First-principles data

Crystal & System & Method & Remark & Result \\
\hline
amorphous In-Ga-Zn-O (In:Ga:Zn = 2:1:1) & O atom (bonded to 3 In and 1 Zn; 3.22 Å from the defect) at interstitial H (charge -1; as a hydroxyl; nearest metals In at 2.7 Å, In at 2.8 Å, In at 2.9 Å, Ga at 2.9 Å and Ga at 2.9 Å) & LAK on r²SCAN geometries & such values missed their lab check; a learned potential made the glass; metals trap two of the electrons, and in HSE06 such forms are almost never as stable as charge +1; includes a lasting rearrangement of the glass & ¹⁷O quadrupolar coupling constant C_Q 1.36 MHz \\
amorphous InGaZnO4 & O atom (bonded to 2 Ga and 2 Zn; 3.75 Å from the defect) at an O vacancy holding one H (charge -1; as H on metal; the missing O was bonded to 1 In, 1 Ga and 1 Zn; nearest metals In at 1.9 Å, Ga at 2.1 Å, Zn at 2.1 Å, Ga at 2.8 Å and Ga at 3.2 Å) & LAK on r²SCAN geometries & such values missed their lab check; a learned potential made the glass; it may ionize in a larger cell; metals trap two of the electrons, and in HSE06 such forms are almost never as stable as charge +1 & ¹⁷O quadrupolar coupling constant C_Q -2.59 MHz \\
amorphous In-Ga-Zn-O (In:Ga:Zn = 2:1:2) & O atom (bonded to 2 In and 2 Zn; 3.64 Å from the defect) at an O vacancy (charge +2; the missing O was bonded to 2 In and 1 Zn; nearest metals In at 2.1 Å, In at 2.4 Å, Zn at 2.7 Å, Ga at 3.1 Å and Zn at 3.4 Å) & r²SCAN & such values missed their lab check; a learned potential made the glass; the sign means little, as η is near 1 & ¹⁷O quadrupolar coupling constant C_Q 2.70 MHz; EFG asymmetry parameter η 0.92 \\
amorphous In-Ga-Zn-O (In:Ga:Zn = 1:4:1) & O atom (bonded to 1 In, 1 Ga and 1 Zn at 1.84 to 2.01 Å), defect-free, quenched sample 1 & LAK on r²SCAN geometries & such values missed their lab check; a learned potential made the glass & ¹⁷O quadrupolar coupling constant C_Q 5.04 MHz \\
amorphous In-Ga-Zn-O (In:Ga:Zn = 3:1:1) & O atom (bonded to 2 In, 1 Ga and 1 Zn; 3.39 Å from the defect) at interstitial H (charge -1; as H on metal; nearest metals Ga at 1.6 Å, Ga at 2.1 Å, Ga at 3.1 Å, In at 3.2 Å and In at 3.2 Å) & LAK on r²SCAN geometries & such values missed their lab check; a learned potential made the glass; usually not the lowest form at this charge & ¹⁷O quadrupolar coupling constant C_Q 1.85 MHz \\
amorphous In-Ga-Zn-O (In:Ga:Zn = 2:2:1) & O atom (bonded to 2 In and 1 Ga; 3.37 Å from the defect) at interstitial H (charge +1; as a hydroxyl; nearest metals In at 2.4 Å, In at 2.6 Å, Ga at 2.7 Å, In at 3.1 Å and In at 3.3 Å) & LAK on r²SCAN geometries & such values missed their lab check; a learned potential made the glass; includes a lasting rearrangement of the glass & ¹⁷O quadrupolar coupling constant C_Q 4.88 MHz \\
a-In-Ga-O (cation ratio In:Ga = 3:1) & O atom (bonded to 4 In at 2.10 to 2.30 Å), defect-free, quenched sample 3 & r²SCAN & such values missed their lab check; a learned potential made the glass & ¹⁷O quadrupolar coupling constant C_Q 2.65 MHz; EFG asymmetry parameter η 0.65 \\
amorphous In-Ga-Zn-O (In:Ga:Zn = 1:1:4) & O atom (bonded to 4 Zn; 3.43 Å from the defect) at interstitial H (charge +1; as a hydroxyl; nearest metals Zn at 2.3 Å, Zn at 2.4 Å, Zn at 2.4 Å, In at 2.5 Å and Zn at 2.6 Å) & r²SCAN & such values missed their lab check; a learned potential made the glass; includes a lasting rearrangement of the glass & ¹⁷O quadrupolar coupling constant C_Q 2.14 MHz; EFG asymmetry parameter η 0.66 \\
amorphous In-Ga-Zn-O (In:Ga:Zn = 10:1:1) & O atom (bonded to 4 In; 3.25 Å from the defect) at interstitial H (charge -1; as a hydroxyl; nearest metals In at 2.6 Å, In at 2.6 Å, In at 2.8 Å, In at 2.9 Å and In at 3.0 Å) & HSE06 on r²SCAN geometries & such values missed their lab check; a learned potential made the glass; it may ionize in a larger cell; metals trap two of the electrons, and in HSE06 such forms are almost never as stable as charge +1; includes a lasting rearrangement of the glass & ¹⁷O quadrupolar coupling constant C_Q -1.55 MHz \\
amorphous In-Ga-Zn oxide (In:Ga:Zn = 1:1:2) & O atom (bonded to 1 Ga and 2 Zn; to 1 In, 1 Ga and 2 Zn without the defect; 3.54 Å from the defect) at an O vacancy (charge +2; the missing O was bonded to 3 In and 1 Zn; nearest metals In at 2.1 Å, In at 2.2 Å, Zn at 2.4 Å, In at 2.8 Å and Zn at 3.5 Å) & r²SCAN & such values missed their lab check; a learned potential made the glass; includes a lasting rearrangement of the glass & ¹⁷O quadrupolar coupling constant C_Q 4.61 MHz; EFG asymmetry parameter η 0.80 \\
glassy In2O3 & O atom (bonded to 4 In; 2.62 Å from the defect) at interstitial H (charge -1; as H on metal; nearest metals In at 1.9 Å, In at 2.0 Å, In at 2.8 Å, In at 2.8 Å and In at 3.1 Å) & LAK on r²SCAN geometries & such values missed their lab check; a learned potential made the glass; usually not the lowest form at this charge; includes a lasting rearrangement of the glass & ¹⁷O quadrupolar coupling constant C_Q -2.16 MHz \\
amorphous In-Ga-Zn oxide (In:Ga:Zn = 3:1:2) & O atom (bonded to 2 In and 1 Ga; 3.85 Å from the defect) at interstitial H (charge +1; as a hydroxyl; nearest metals Ga at 2.7 Å, In at 2.8 Å, In at 2.8 Å, In at 2.8 Å and Zn at 2.9 Å) & LAK on r²SCAN geometries & such values missed their lab check; a learned potential made the glass; includes a lasting rearrangement of the glass & ¹⁷O quadrupolar coupling constant C_Q 3.54 MHz \\